Computed values

Q: What does GGA-PBEsol give for cubic Y3ZnCl3 in Pm-3m?
A: The 300 K nanowire resistivity for a square cross section 8 nm on a side is 126.8 μΩ-cm.

Task: estimate the r2SCAN meta-GGA result for cubic PtBe in Pm-3m.
Answer: inverse absorption coefficient α⁻¹ at 30.4 nm from time-dependent density functional theory 16.0 nm, inverse absorption coefficient α⁻¹ at 58.4 nm from time-dependent density functional theory 5.9 nm, TD-DFT reflectivity R at λ = 30.4 nm 1.23 % and TD-DFT reflectivity R at λ = 58.4 nm 27.2 %

Task: estimate the r2SCAN+rVV10 result for monoclinic CsRb2I6Br in C2/m.
Answer: magnetic moment 0.00 μ_B/atom

Task: estimate the r2SCAN, for the best-conducting or the mean polarisation result for tetragonal NaW2O6 in I4/mmm.
Answer: lowest plasmon energy (best-conducting or mean polarization) 2.02 eV

Task: estimate the HSE06 hybrid DFT result for rhombohedral CsLu(CO3)2 in R-3m.
Answer: theoretical lowest direct bandgap 5.94 eV, ρ_calc 4.48 g/cc and energy relative to competing phases -72 meV per atom

Q: What does r2SCAN+rVV10 give for sulvanite-type Cu3TaSe4 in P-43m?
A: The volume per atom is 22.1 Å^3/atom.

Q: What does a learned potential, on a structure that the potential relaxed and DFT didn't give for hexagonal Li2PtP in P6_3/mmc?
A: The mean atomic volume of the structure optimised with a machine-learned potential and not with DFT is 14.07 Å^3/atom, the MLIP formation energy (MLIP-relaxed structure, no DFT relaxation) is -0.693 eV atom⁻¹ and the ΔE_MLIP vs. competing phases (MLIP-relaxed, not DFT-relaxed) is 39 meV per atom.

Q: What does r2SCAN meta-GGA give for orthorhombic PdSeS in P2_12_12_1?
A: The volume per atom is 21.6 Å^3/atom.

Task: estimate the RPBE result for cubic KTl2 in Fd-3m (compare: structure).
Answer: volume calculated with the RPBE functional 40.37 Å^3/atom and RPBE formation energy -0.067 eV atom⁻¹

Q: What does GGA-PBEsol give for Zr7NbGa4 in P-3m1?
A: The volume per atom is 18.9 Å^3/atom.

Task: estimate the r2SCAN meta-GGA result for MgTaC2 in R-3m.
Answer: theoretical band-gap energy 0.00 eV

Task: estimate the isotropic Eliashberg theory in PBEsol result for rock-salt ScAs in Fm-3m.
Answer: isotropic Eliashberg Tc 0.0 K

Q: What does HSE06 hybrid DFT give for trigonal Y4O5S in P-3m1?
A: The theoretical band-gap energy is 4.33 eV.

Q: What does r2SCAN meta-GGA give for cubic Li2LaAl in Fm-3m?
A: The highest Γ-point phonon frequency without LO–TO splitting is 324 cm-1, the minimum optical vibrational frequency is 154 cm-1 and the frequency of La vibrating in phase with its periodic images is 96 cm-1.

Q: What does r2SCAN meta-GGA give for tetragonal Mo2MnRh3 in P4/mmm?
A: The largest site-resolved magnetic moment is 3.89 Bohr magnetons, the spontaneous magnetization is 0.00 T, the abs((N_↑ − N_↓)/(N_↑ + N_↓)) at EF is 0.0 % and the energy by which FM order is favored over the best competing order is -210 meV per magnetic atom.

Q: What does r2SCAN+rVV10 give for orthorhombic ordered PbBr0.5Cl1.5 in Pmc2_1?
A: The magnetic moment is 0.00 μ_B/atom.